According to r2SCAN, Sc4CoIn3 (P4/mmm) has a nearest neighbours (Sc–Co) of 2.75 Å and a nearest neighbours (Sc–In) of 3.11 Å.
According to r2SCAN, Ti3FeNi12 (P4/mmm, No. 123) has a nearest neighbours (Fe–Ni) of 2.48 Å, a nearest neighbours (Ni–Ni) of 2.48 Å and a nearest neighbours (Ti–Ni) of 2.51 Å.
According to r2SCAN, AgS (P63/mmc, No. 194) has a nearest neighbours (S–S) of 2.06 Å and a nearest neighbours (Ag–S) of 2.41 Å.
According to r2SCAN, Ba5Al5Pb (P-6m2, No. 187) has a nearest neighbours (Al–Al) of 2.71 Å, a nearest neighbours (Ba–Al) of 3.51 Å and a nearest neighbours (Ba–Pb) of 3.51 Å.
At the r2SCAN level, VNi2Ir (I-4m2) shows a nearest neighbours (Ni–Ni) of 2.56 Å, a nearest neighbours (V–Ir) of 2.56 Å and a nearest neighbours (V–Ni) of 2.56 Å.
According to r2SCAN, Hf5PdZn4 (P4/mmm, No. 123) has a nearest neighbours (Hf–Zn) of 2.84 Å and a nearest neighbours (Hf–Pd) of 2.86 Å.
At the r2SCAN level, In2USnO8 (Cmmm, No. 65) shows a nearest neighbours (Sn–O) of 2.00 Å, a nearest neighbours (U–O) of 2.04 Å and a nearest neighbours (In–O) of 2.12 Å.
At the r2SCAN+rVV10 level, CuIn2Se2S2 (C2, No. 5) shows a nearest neighbours (Cu–S) of 2.27 Å, a nearest neighbours (Cu–Se) of 2.40 Å and a nearest neighbours (In–S) of 2.48 Å.
According to r2SCAN, Mg5Rh4Cu (P4/mmm, No. 123) has a nearest neighbours (Mg–Rh) of 2.62 Å and a nearest neighbours (Mg–Cu) of 2.71 Å.
According to r2SCAN+rVV10, Ca6YSe8 (Fm-3m, No. 225) has a nearest neighbours (Y–Se) of 2.86 Å and a nearest neighbours (Ca–Se) of 2.94 Å.
At the r2SCAN+rVV10 level, C4H10INO (P21/c, No. 14) shows a nearest neighbours (H–N) of 1.04 Å, a nearest neighbours (C–H) of 1.09 Å, a nearest neighbours (C–O) of 1.42 Å and a nearest neighbours (H–I) of 2.52 Å.
At the r2SCAN level, TaCrSi (P-62m, No. 189) shows a nearest neighbours (Cr–Si) of 2.35 Å and a nearest neighbours (Ta–Si) of 2.59 Å.
At the r2SCAN level, MnCoGe (P3m1) shows a nearest neighbours (Co–Ge) of 2.35 Å and a nearest neighbours (Mn–Co) of 2.62 Å.
According to r2SCAN, Pd2InBi (Pbcm, No. 57) has a nearest neighbours (Pd–In) of 2.73 Å and a nearest neighbours (Pd–Bi) of 2.79 Å.
At the r2SCAN+U level, InMoO4 (Cmmm, No. 65) shows a nearest neighbours (Mo–O) of 1.89 Å and a nearest neighbours (In–O) of 2.15 Å.
According to r2SCAN+U, MnP2O7 (P21, No. 4) has a nearest neighbours (P–O) of 1.51 Å and a nearest neighbours (Mn–O) of 1.87 Å.
According to r2SCAN, Ba2Pt4AuSn3 (P-4m2, No. 115) has a nearest neighbours (Pt–Sn) of 2.66 Å, a nearest neighbours (Pt–Au) of 2.75 Å and a nearest neighbours (Ba–Au) of 3.53 Å.
At the r2SCAN+rVV10 level, Sb2TeS2 (R-3m, No. 166) shows a nearest neighbours (Sb–S) of 2.69 Å and a nearest neighbours (Sb–Te) of 3.13 Å.
At the r2SCAN level, CaTi4S8 (R-3m) shows a nearest neighbours (Ti–S) of 2.43 Å and a nearest neighbours (Ca–S) of 2.78 Å.
At the r2SCAN level, Hf2Ni9Sb (P4/mmm, No. 123) shows a nearest neighbours (Ni–Ni) of 2.60 Å, a nearest neighbours (Hf–Ni) of 2.61 Å and a nearest neighbours (Ni–Sb) of 2.61 Å.
At the r2SCAN+rVV10 level, AsSeCl (P21/c, No. 14) shows a nearest neighbours (As–Cl) of 2.32 Å and a nearest neighbours (As–Se) of 2.42 Å.
According to r2SCAN, Ag7MgF12 (R-3, No. 148) has a nearest neighbours (Mg–F) of 1.98 Å and a nearest neighbours (Ag–F) of 2.18 Å.
At the r2SCAN level, Y3Au4Ga2 (C2/m) shows a nearest neighbours (Au–Ga) of 2.56 Å and a nearest neighbours (Y–Au) of 3.04 Å.
According to r2SCAN, MgNiZn (I4mm, No. 107) has a nearest neighbours (Ni–Zn) of 2.45 Å and a nearest neighbours (Mg–Ni) of 2.66 Å.